[LAK with a full core hole on r2SCAN geometries] amorphous oxide with a metal composition of In:Ga:Zn = 5:1:6, O atom (neighbours Zn at 1.94 Å (which has 4 O), In at 2.16 Å (6 O), In at 2.20 Å (5 O)), defect-free, melt-quenched sample 1, broadened by 1 eV, energy scale aligned to the experimental peak of ZnO (remark: such values missed their lab check; a learned potential made the glass): peak energy of the O K-edge absorption (5th of 5 peaks) = 545.7 eV
[r2SCAN with half a core hole] low-density non-crystalline InGaZnO4 (mass density 5.24 g/cm³), O atom (neighbours Ga at 1.83 Å (which has 4 O), In at 2.09 Å (5 O), In at 2.19 Å (5 O)), defect-free, melt-quenched sample 4, broadened by 1 eV, energy scale aligned to the experimental peak of ZnO (remark: such values missed their lab check; a learned potential made the glass): peak energy of the O K-edge absorption (5th of 5 peaks) = 546.1 eV
[r2SCAN with a full core hole] amorphous Ga2O3, O atom (neighbours Ga at 1.83 Å (which has 4 O), Ga at 1.87 Å (5 O), Ga at 2.19 Å (5 O)), defect-free, quenched sample 3, 1 eV broadening, energy scale calibrated to ZnO's measured peak (remark: such values missed their lab check; a learned potential made the glass): peak energy of the O K-edge absorption (5th of 6 peaks) = 545.4 eV, peak energy of the O K-edge absorption (6th of 6 peaks) = 547.3 eV
[r2SCAN with a full core hole] amorphous indium gallium oxide with an atomic In:Ga ratio of 3:1, O atom (neighbours Ga at 1.82 Å (which has 4 O), In at 2.06 Å (5 O), In at 2.22 Å (6 O)), defect-free, melt-quenched sample 4, broadened by 1 eV, energy scale aligned to the experimental peak of ZnO (remark: such values missed their lab check; a learned potential made the glass): peak energy of the O K-edge absorption (5th of 5 peaks) = 544.8 eV
[r2SCAN with half a core hole] amorphous oxide with a metal composition of In:Ga:Zn = 3:1:2, O atom (neighbours Zn at 1.90 Å (which has 4 O), In at 2.05 Å (5 O), In at 2.06 Å (6 O)), defect-free, melt-quenched sample 1, broadened by 1 eV, energy scale aligned to the experimental peak of ZnO (remark: such values missed their lab check; a learned potential made the glass): peak energy of the O K-edge absorption (5th of 5 peaks) = 544.8 eV
[r2SCAN with half a core hole] amorphous oxide with a metal composition of In:Ga:Zn = 5:1:3, O atom (neighbours In at 2.07 Å (which has 5 O), In at 2.12 Å (6 O), In at 2.23 Å (5 O), In at 2.28 Å (5 O); 2.43 Å from the defect) at an O vacancy (charge +2; the missing O was bonded to 3 In; nearest metals In at 2.1 Å, In at 2.4 Å, In at 2.5 Å, Ga at 3.1 Å and Zn at 3.5 Å), broadening width 1 eV, energies corrected to reproduce the experimental peak in ZnO (remark: such values missed their lab check; a learned potential made the glass): peak energy of the O K-edge absorption (5th of 5 peaks) = 546.7 eV
[LAK with a full core hole on r2SCAN geometries] amorphous indium zinc oxide with an atomic In:Zn ratio of 1:1, O atom (neighbours Zn at 1.87 Å (which has 4 O), Zn at 2.00 Å (4 O), In at 2.23 Å (5 O), In at 2.40 Å (6 O)), defect-free, melt-quenched sample 1, broadened by 1 eV, energy scale aligned to the experimental peak of ZnO (remark: such values missed their lab check; a learned potential made the glass): peak energy of the O K-edge absorption (5th of 5 peaks) = 544.0 eV
[r2SCAN with half a core hole] amorphous oxide with a metal composition of In:Ga:Zn = 4:1:1, O atom (neighbours In at 2.06 Å (which has 5 O), In at 2.13 Å (5 O), In at 2.21 Å (5 O), In at 2.45 Å (5 O); 2.4 Å from the defect) at an O vacancy (charge +2; the missing O was bonded to 2 In and 2 Ga; nearest metals Ga at 2.2 Å, In at 2.3 Å, In at 2.5 Å, Ga at 2.8 Å and Zn at 3.3 Å), broadening width 1 eV, energies corrected to reproduce the experimental peak in ZnO (remark: such values missed their lab check; a learned potential made the glass; includes a lasting rearrangement of the glass): peak energy of the O K-edge absorption (5th of 5 peaks) = 543.0 eV